First-principles data

formula & space group & theory & calculated E_gap [eV] \\
\hline
Sr₂Al₃GaS₄Se₄ & #6 & PBEsol & 2.9 \\